First-principles data

HSE06 ΔSCF on r2SCAN+rVV10 geometries gives an N atom (in H8NSi3; bonded to 3 Si) of the adsorbed product of the step O-H* + SiH3(NSi2H6) → O-SiH2(NSi2H6)* + H2 on a-SiO2 (4.1 OH/nm²) (adsorbate coverage of 0.69 per nm²) (remark: its lab check passed, but had no case like this; one small patch, and a learned potential made the glass; the surface is metastable, as it has a lower form; the product may have lower forms) an E_B(N 1s) (adsorbate-free surface E_vac = 0, calibrated to one experimental line) of 403.62 eV.
HSE06 ΔSCF on r2SCAN+rVV10 geometries predicts that a surface N atom (bonded to 2 H and Si, and to Hf of the adsorbate; 0.1 Å above the adsorbate-free surface's top heavy atom) beside the adsorbed product of the step N-Hf(NH2)2(NEtMe)* + NH3 → N-Hf(NH2)3* + HNEtMe (earlier: Hf(NEtMe)4 binds at N-H and loses NEtMe as HNEtMe, then NH3 replaces the grafted group's NEtMe with NH2, releasing HNEtMe (twice)) on (0001)-oriented β-Si3N4 with surface concentrations of 6.0 × 10¹⁴ NH2/cm² and 6.0 × 10¹⁴ NH/cm² (adsorbate coverage of 0.67 per nm²) (remark: its lab check passed, but had no case like this; the product may have lower forms) has an E_B(N 1s) (adsorbate-free surface E_vac = 0, calibrated to one experimental line) of 402.75 eV and a ΔE_B(N 1s) relative to the substrate line of 2.31 eV.